Calculated properties

* monoclinic BiNi₂PTe₂ (space group Pm, #6): revTPSS (remark: doubtful: it includes the strain energy of another functional's geometry) mixing enthalpy with respect to P3m1 NiPTe and P3m1 NiBiTe 13.74 meV/atom